DFT results

With PBEsol+D3, we obtain for orthorhombic CaSnO3 [Cmcm, no. 63] a formation energy from the elements of -2.43 eV/atom.
With mBEEF, we obtain for tetragonal RuNi3Ge2 [P4mm, no. 99] (remark: doubtful: it includes the strain energy of another functional's geometry) a formation energy from the elements of -0.27 eV/atom.
With r²SCAN, we obtain for tetragonal K2ZnO2 [I4/mmm, no. 139] a formation energy from the elements of -1.46 eV/atom.
With MACE-MPA-0 (machine-learned potential), we obtain for tetragonal SrAgGe3 [I4mm, no. 107] a formation energy from the elements of -0.29 eV/atom.
Calculations on triclinic ZnTlAlSe3Te [P1, no. 1] with r2SCAN+rVV10 yield a formation energy from the elements of -0.60 eV/atom.
With WC, we obtain for YTiNO2 [I212121] a formation energy from the elements of -3.04 eV/atom.
Calculations on tetragonal ZrNbZn6 [P4/mmm, no. 123] with GAM yield a formation energy from the elements of -0.14 eV/atom.
Calculations on orthorhombic WRh3Al4 [Pmmm, no. 47] with optB88-vdW yield a formation energy from the elements of -0.74 eV/atom.